Computed values

We ran HSE06 on r2SCAN geometries on a Zn atom (bonded to 4 O; 3.38 Å from the defect) at an O vacancy holding two H (charge +2; as one H on metal and a hydroxyl; the missing O was bonded to 2 In and 1 Zn; nearest metals In at 2.1 Å, In at 2.1 Å, Zn at 2.6 Å, Zn at 3.6 Å and Zn at 3.6 Å) in InGaZnO4 (amorphous, low density, 5.53 g/cm³) (remark: such values missed their lab check; a learned potential made the glass) and found that its ⁶⁷Zn NQCC (C_Q) is -21.5 MHz.
We ran HSE06 on r2SCAN geometries on a Zn atom (bonded to 4 O at 1.93 to 2.05 Å) in non-crystalline Ga-Zn oxide of metal composition Ga:Zn = 1:2 (defect-free quenched configuration #1) (remark: such values missed their lab check; a learned potential made the glass) and found that its ⁶⁷Zn NQCC (C_Q) is 20.8 MHz.